Computed values

| Compound | Functional | Remark | Result |
|---|---|---|---|
| K in contact with c-BN(110) | r2SCAN with HSE06 band edges | this method failed its lab check | barrier height ΦBn 1.29 eV; barrier height ΦBp 4.49 eV |
| ZrCr₂ in contact with AlSb(110) | r2SCAN with HSE06 band edges | this method failed its lab check | barrier height ΦBn 0.77 eV; barrier height ΦBp 0.80 eV |
| rhombohedral PtCoO₂(0001) on hexagonal AlN(11-20) | r2SCAN+rVV10 with HSE06 band edges | this method failed a lab check: a barrier's change between two metals on one substrate | barrier height ΦBn 3.94 eV; barrier height ΦBp 1.70 eV |
| a-SiO₂ deposited on Ga₂AsP | r2SCAN with hybrid band edges | a learned potential made the glass; this method failed its lab check | electron barrier height 3.766 eV; hole barrier height 4.249 eV |
| hexagonal Lu(0001) on InSe(0001) (P-6m2) | r2SCAN+rVV10 with HSE06 band edges | this method failed a lab check: a barrier's change between two metals on one substrate | barrier height ΦBn 0.79 eV; barrier height ΦBp 0.31 eV |
| Ni₅Ga₃ in contact with 3C-SiC(001) | r2SCAN with HSE06 band edges | this method failed its lab check | barrier height ΦBn 0.73 eV; barrier height ΦBp 1.49 eV |
| trigonal ZrTe₂(0001) on tetragonal Ca₄P₂O(101) | r2SCAN+rVV10 with HSE06 band edges | this method failed a lab check: a barrier's change between two metals on one substrate | barrier height ΦBn 1.76 eV; barrier height ΦBp 0.27 eV |
| cubic Y₂C₃(110) on monoclinic SrBiO₃(010) | r2SCAN+rVV10 with HSE06 band edges | this method failed a lab check: a barrier's change between two metals on one substrate | barrier height ΦBn -0.61 eV; barrier height ΦBp 1.70 eV |
| PtSn₄ in contact with InAs(001) | r2SCAN with HSE06 band edges | this method failed its lab check | barrier height ΦBn -0.32 eV; barrier height ΦBp 0.57 eV |
| tetragonal V₈N(100) on tetragonal Ba₂ZrO₄(001) | r2SCAN+rVV10 with HSE06 band edges | this method failed a lab check: a barrier's change between two metals on one substrate | barrier height ΦBn 0.24 eV; barrier height ΦBp 4.37 eV |
| cubic HfMo₂(100) on tetragonal Cu₂HgGeS₄(001) | r2SCAN+rVV10 with HSE06 band edges | this method failed a lab check: a barrier's change between two metals on one substrate | barrier height ΦBn 0.59 eV; barrier height ΦBp 0.50 eV |
| Mo in contact with N-terminated diamond(111) | r2SCAN with HSE06 band edges | this method failed its lab check | barrier height ΦBn 3.17 eV; barrier height ΦBp 2.13 eV |
| Tl(0001) on Sn-ended SrSnO3(010) (orthorhombic perovskite structure) | r2SCAN+rVV10 with HSE06 band edges | - | barrier height ΦBn 0.69 eV |
| monolayer antimonene supported on Cu(100) | r2SCAN+rVV10 with HSE06 band edges | this method failed a lab check: a barrier's change between two contacts, against spectra | barrier height ΦBn 0.759 eV; barrier height ΦBp 0.71 eV |
| W(110) (Im-3m) on orthorhombic ScAlN₂(110) [wurtzite (10-10)] | r2SCAN+rVV10 with HSE06 band edges | this method failed a lab check: a barrier's change between two metals on one substrate | barrier height ΦBn 1.84 eV; barrier height ΦBp 2.36 eV |
| cubic LaSn₃(111) on cubic CeO₂(111) | r2SCAN+rVV10 with HSE06 band edges | this method failed a lab check: a barrier's change between two metals on one substrate | barrier height ΦBn 0.75 eV; barrier height ΦBp 2.73 eV |